Simulation summary

| crystal | space group | system | theory | remark | result |
|---|---|---|---|---|---|
| Ga4Te3Se | P3m1 | - | r2SCAN | doubtful: it includes the strain energy of another functional's geometry | formation energy per atom -0.48 eV per atom |
| ruthenium monoaluminide | R-3m, No. 166 | - | LDA | - | DOS near EF (about ±0.2 eV) 0.695 states/eV per atom; avg. Fermi velocity vF 4.425 10⁵ m/s |
| In7PAs6 | R3 | +1.5% biaxial strain in the (11-20) plane | GFN1-xTB (tight binding) | - | V/N 28.2 Å^3/atom |
| NiCo7Fe8 | P4/mmm, No. 123 | ε_biax = +1% in the (001) plane, all other strains zero | PBE | - | net magnetization 2.25 μB/atom |
| InBN2 | P-4m2, No. 115 | ε_[110] = +1.5%, uniaxial | PET-MAD-S 1.6 (machine-learned potential) | - | lowest Γ-point phonon frequency excluding acoustic modes (imaginary reported as negative) 241.9 cm^-1 |
| MoTiN2O2 | C2/m, No. 12 | +0.5% isotropic strain within the (010) plane | PBE | - | electron effective mass m* 0.94 m₀ |
| Cu2Co3Ni3 | R-3m | - | PET-OMat-S (machine-learned potential) | - | elastic stiffness coefficient c11 312.7 GPa; elastic stiffness coefficient c12 146.4 GPa; elastic stiffness coefficient c13 91.70 GPa; elastic stiffness coefficient c33 367.3 GPa; elastic stiffness coefficient c44 31.98 GPa |
| HfTa2Si6 | C222, No. 21 | - | MACE-MPA-0 (machine-learned potential) | - | formation energy per atom -0.45 eV per atom |
| NiCoRu | P21/m, No. 11 | - | PBEsol | - | net magnetization 0.47 μB/atom |
| Al3B5N8 | Cm, No. 8 | - | PBEsol | - | electron effective mass m* 0.42 m₀ |
| Au2PdPbO4 | I-4m2 | - | PBEsol | - | DOS near EF (about ±0.2 eV) 0.360 states/eV per atom |
| α-quartz silicon(IV) oxide | P3121, No. 152 | -3% isotropic strain within the (0001) plane | Vashishta (force field) | - | strain energy per atom 5.579 meV per atom; mean biaxial stress (tension positive) -2.479 GPa |
| SnAu2Ag | R3m, No. 160 | cell parameters taken from AgCu2Sn | PBEsol | - | DOS near EF (about ±0.2 eV) 0.243 states/eV per atom |
| Ta3ZrSi4 | Pmm2, No. 25 | - | PBEsol | - | mass per unit volume 9.596 g/cm^3; average nearest-neighbor distance 2.642 Å; unit-cell parameter a 3.386 Å; b 7.892 Å; c 4.834 Å; first-shell ⟨d⟩ at the Ta site 2.851 Å |
| Sc2Se2Te | - | 2D form, both in-plane lattice constants changed by +2.4% | PBEsol | without LO-TO splitting | highest-frequency Γ mode without LO–TO splitting 260 cm^-1 |
| SnGeC2 | Cm | +1% biaxial strain in the (001) plane, other dimensions held | PBEsol | - | direction-averaged hole mass mh (harmonic mean) 0.367 m₀; strain energy per atom 3.280 meV per atom; mean biaxial stress (tension positive) 4.033 GPa |
| Sc2MgGeO6 | P21/c, No. 14 | P = 5 GPa | optB88-vdW | - | calculated band-gap energy 4.51 eV |
| NiVSi | F-43m, No. 216 | under +2.25% shear between [001] and [110] | PBEsol | - | net magnetization 0.29 μB/atom |
| HfVO4 | I41md | - | PBE | - | net magnetization 0.17 μB/atom |
| Zn4CdMgO6 | P3m1, No. 156 | - | PBE | - | electron effective mass m* 0.17 m₀ |
| L21 AlFe2Nb | - | +0.75% isotropic strain within the (001) plane | PET-OMat-S (machine-learned potential) | - | strain energy per atom 1.972 meV per atom; mean biaxial stress (tension positive) 3.214 GPa |
| Rb2AuGaH6 | Fm-3m | - | PBEsol | - | calculated band-gap energy 0.00 eV |
| Pb2Mo | I4/mmm, No. 139 | - | PBE | without LO-TO splitting | highest-frequency Γ mode without LO–TO splitting 140 cm^-1 |
| Ni2CoSi6 | Immm, No. 71 | - | PBE | - | unit-cell parameter a 3.824 Å; b 5.409 Å; c 11.45 Å; mass per unit volume 4.835 g/cm^3; average nearest-neighbor distance 2.329 Å |